Formula	Symmetry	Functional	Remark	ΔE_mix vs. Imm2 Si5Ge3Sn2 and Imm2 Si5C3Sn2 [meV atom⁻¹]
Si5Ge2CSn2	Imm2	DFT-PBE	doubtful: it includes the strain energy of another functional's geometry	1.835